Simulation summary

Within PBE, orthorhombic PtPdGe2 [Pmc2_1] is found to have a crystallographic density D_x of 11.10 g/cm³, an average nearest-neighbor distance of 2.512 Å, a cell parameter a of 3.690 Å, a lattice parameter b of 6.247 Å, a unit cell dimension c of 5.800 Å and an average bond length from Ge to its 8 closest atoms of 2.715 Å.